DFT results

r2SCAN+rVV10 run on indium-doped Al0.75Sc0.25N, rocksalt phase, doping level 8.33% of cation sites, no applied stress, one SQS realization with cell contents Al32Sc12In4N48 finished: effective coordination number of Al = 5.8, average first-shell bond length of Al = 2.069 Å, effective coordination number of Sc = 5.9, average first-shell bond length of Sc = 2.168 Å, effective coordination number of In = 5.9, average first-shell bond length of In = 2.207 Å
rev-vdW-DF2 run on the reaction MoO(NH2)* → MoO* + NH2* on Mo/N-terminated β-Mo2N(001) (remark: this method puts whole depositions too far uphill) finished: reaction energy for separately adsorbed reactants and products = 1.16 eV
PBE0-D3(BJ) run on gas-phase reaction Fe(C6H6)(dmbd) → Fe(C6H6) + dmbd, dmbd: 2,3-dimethylbutadiene (remark: not checked against measurements; the functionals disagree widely) finished: BDE at 298 K = 213.0 kJ/mol, ΔS of reaction at T = 298 K and p = 1 bar = 195 J/(mol K)
PBE0-D3(BJ) on r2SCAN+rVV10 geometries run on a-SiCN:H with 39 at.% H (modeled as Si36N22C28H54), reaction Si-C + HBr → Si-Br + H-C of one molecule with one Si-C bond, representative scissile bond of 1.87 Å, attacked Si center bearing 1 N and 3 C, departing C bearing 2 H and 2 Si, angled 105°, 113° and 117° from that bond (remark: the glass is a bond-switching model; the highest of 2 saddles) finished: calculated HOMO–LUMO gap of the transition-state cell at Γ = 3.92 eV
r2SCAN+rVV10 run on planar-constrained hexagonal h-Al0.67Sc0.33N with 16.7% of the cations replaced by B, no applied stress, one SQS realization with cell contents Al24Sc16B8N48 finished: effective coordination number of Al = 3.8, average first-shell bond length of Al = 1.910 Å, effective coordination number of Sc = 4.4, average first-shell bond length of Sc = 2.105 Å, effective coordination number of B = 2.5, average first-shell bond length of B = 1.443 Å
r2SCAN+rVV10 run on a-HfO2 slab with 6.7 surface OH per nm², reaction C3H9OSi* + H2O → C3H10OSi + OH* at a full inhibitor layer of chlorotrimethylsilane (bound by SiMe3Cl + H* → SiC3H9* + HCl; 2.5 per nm²), supercell area of 1.19 nm² (remark: one patch of a glass that a learned potential made) finished: H–O separation at the saddle point for the bond that forms = 1.13 Å, O–Hf separation at the saddle point for the bond that forms = 2.08 Å, dTS(O–H) of the bond cleaved in the reaction = 1.27 Å, dTS(O–Hf) of the bond cleaved in the reaction = 2.43 Å, lower bound on the imaginary frequency along the reaction coordinate at the transition state = 256 1/cm, zero-point correction to the activation energy measured from the separated reactants = 0.01 eV
HSE06 on r2SCAN geometries run on 4H-SiC (space group P6₃mc) in which Sb replaces 2.78% of the C atoms (1.3×10²¹ cm⁻³), neutral dopant in a periodic supercell, hexagonal site with 4 Si neighbors, undoped r2SCAN lattice parameters, 3m site symmetry, without SOC (remark: not checked against measurements; another form is close in energy, and other methods may prefer it; the valence band edge is ill-defined) finished: mean energy of the Sb p level in the valence band (above the valence band edge) = -0.14 eV, bottom of the Sb p level in the valence band (above the valence band edge) = -0.24 eV, top of the Sb p level in the valence band (above the valence band edge) = -0.11 eV, filling of the Sb p level in the valence band = 100 %, share on Sb of the Sb p level in the valence band = 28 %
RPBE//rev-vdW-DF2 run on SiF2I2 adsorbed on Ru/Si-terminated CsCl-type RuSi(110) (remark: the same calculation in rev-vdW-DF2 missed its lab check; an adsorbed state has a lower form, perhaps behind a barrier) finished: energy of adsorption (negative = exothermic) = 0.28 eV, formation energy relative to HF(g), SiH4(g), HI(g) and H2(g) = -3.09 eV
r2SCAN on r2SCAN+rVV10 geometries run on (0001)-oriented α-Al2O3 with its surface hydroxylated to 15.3 bridging OH per nm², C atom (in C9H17N2Zr; bonded to H, 2 C and Zr; one of 5 alike) of the adsorbed product of the step O-H* + ZrCp(NMe2)3 → O-Zr(C5H5)(NMe2)2* + HNMe2, coverage 0.73 × 10¹⁴ cm⁻² (remark: the product may have lower forms) finished: C Bader charge (ground state) = -0.13 e, Bader charge of C with the core hole (hole charge included) = -1.29 e, adsorbate Bader electron gain in the core-hole state (overstates charge transfer) = 0.14, spread of initial-state C 1s binding-energy shifts over like sites (maximum minus minimum) = 0.12 eV
harmonic transition-state theory on optB88-vdW//rev-vdW-DF2 run on splitting of chemisorbed Ta(CH3)2 into adsorbed Ta(CH2)(CH3) and a hydrogen adatom on Si-terminated TaSi2(10-12) (remark: the same calculation in rev-vdW-DF2 missed its lab check on barriers; the barrier may be too low, as DFT didn't follow the whole path) finished: log₁₀ of the forward rate constant kf (s⁻¹) at 200 °C = 5.8, log₁₀ of the forward rate constant kf (s⁻¹) at 300 °C = 7.1, log₁₀ of the forward rate constant kf (s⁻¹) at 400 °C = 8.0, log10 of the reverse rate constant in s⁻¹ at 300 °C, per site at unit coverages = 3.2
rev-vdW-DF2//r2SCAN+rVV10 run on bare Ru(0001), reaction Mo(C6H6)2 → C12H11Mo* + H* (by C-H scission), 1.01 nm² cell (remark: r2SCAN+rVV10 missed its lab check on barriers; a structure isn't fully relaxed; crowded by its periodic images) finished: ETS − E(separated reactants) = -2.83 eV
transition-state theory on r2SCAN+rVV10 run on bare Pt(111), reaction [C6H7N]* + Ru(tmm)(CO)3 → [C6H7N]Ru(tmm)(CO)2* + CO (Ru(tmm)(CO)3 = tricarbonyl(trimethylenemethane)ruthenium) at a full inhibitor layer of aniline (bound by aniline → aniline*; 1.8 per nm²), 1.67 nm² cell, gas at 10 Pa (remark: not checked against measurements; a spectator ligand has slipped on or left its metal; an unconfirmed saddle; with estimated vibrations) finished: Arrhenius activation energy for reaction from the adsorbed state (250 °C) = 0.36 eV, log10 of the frequency factor for reaction of the adsorbed molecule in s⁻¹ at 250 °C = 13.2, log10 of the rate constant from the adsorbed state in s⁻¹ at 250 °C = 9.8, log10 of the back-reaction rate constant in s⁻¹ at 250 °C = -0.1, log10 of the one-way (forward) rate per site in s⁻¹ at 250 °C, with no reverse reaction = 2.6
DFT-HSE06 run on substitutional F at the O site in amorphous InGaZnO4 quenched at 270 K/ps, originally four-coordinate O site, 1.88 Å to Ga, 2.08 Å to In, 2.28 Å to Zn, 2.36 Å to In, Fermi level at the bottom of the conduction band, ½F2 and ½O2 as references (remark: a learned potential made the glass; not checked against measurements; one site in one model) finished: formation energy of the defect in the +1 charge state = -0.80 eV
DFT (LDA) run on monoclinic ZrO2, space group P21/c, with Ca on 3.12% and Mo on 3.12% of cation sites, no applied stress, one SQS realization with cell contents Zr30CaMoO64 finished: average clamped static dielectric constant = 20.2, lowest principal low-frequency permittivity at constant strain, electronic plus ionic = 16.4, intermediate principal clamped static permittivity ε^S = 21.2, largest principal low-frequency dielectric constant, clamped (fixed strain) = 23.1
HSE06 + Boltzmann transport with a constant mean free path run on Al5W (space group P6_322, #182), after r2SCAN structural relaxation (remark: not checked against measurements) finished: Δρ⊥/ρ0 (orbital, averaged over three axes, Bλ = 100 T·nm) = 0.65 %, Δρ⊥/ρ0 (orbital, averaged over three axes, Bλ = 1000 T·nm) = 21 %, ordinary (orbital) longitudinal magnetoresistance averaged over three axes at a field–mean-free-path product of 100 T nm = 0.17 %, ordinary (orbital) longitudinal magnetoresistance averaged over three axes at a field–mean-free-path product of 1000 T nm = 6.4 %
harmonic transition-state theory on RPBE//rev-vdW-DF2 run on decomposition of CH2OH* into HCHO* and H* over the Mo/Si-terminated (110) facet of MoSi2 in its tetragonal phase finished: log₁₀ of the forward rate constant kf (s⁻¹) at 200 °C = 6.5, log₁₀ of the forward rate constant kf (s⁻¹) at 300 °C = 7.6, log₁₀ of the forward rate constant kf (s⁻¹) at 400 °C = 8.4, log10 of the reverse rate constant in s⁻¹ at 300 °C, per site at unit coverages = 1.4